Simulation summary

[TeO(C6H4O2)(OH)3]⁻ in aqueous solution, octahedral, singlet, ligand bound by 2 phenolic O; ligand, in any protonation state: catecholate by B3LYP-D4/C-PCM with 12 explicit outer waters => mean bond length from Te to the ligand's phenolic O 2.050 Å, average Te–O(oxo) bond length 1.869 Å, ⟨r(Te–OOH)⟩ 1.971 Å, number of hydrogen bonds accepted from the solute by outer-shell water molecules 3, number of HOH···solute hydrogen bonds from the outer waters 8